DFT results

LAK gives Ag2InGaTe4 (I-4) (remark: doubtful: it includes the strain energy of another functional's geometry) an energy of mixing from AgInTe2 and AgGaTe2 in the I-42d structure of 1.556 meV/atom.